Calculated properties

crystal; system; functional; remark; result
As1 Ga1; vacancy-assisted diffusion of substitutional tin on gallium sites, path: the lowest for long-range travel, charge -2; DFT-PBEsol; "a rival form or path lies close; the same calculation in r2SCAN missed its lab check"; "ΔP_min, lowest principal value of the transition-state elastic dipole tensor less the orientational average of the ground-state one (P > 0 for expansion) -2.6 eV; intermediate principal component of the activation elastic dipole, saddle point minus orientation-averaged ground state (positive if it expands the crystal) 0.9 eV; maximum eigenvalue of the elastic dipole difference P_saddle − ⟨P_gs⟩, with ⟨ ⟩ the average over orientations (positive = expansive) 5.1 eV"
initially bare Si0.5Ge0.5(100), with buckled dimers (p(2×2)), after adsorbing 0.8 HCl per nm²; reaction HCl(g) → HCl(surface, split or whole), 1.23 nm² cell; r2SCAN+rVV10; "this method missed its lab check on metals; one random arrangement of the alloy"; coverage-averaged reaction energy, 0 → this coverage -2.45 eV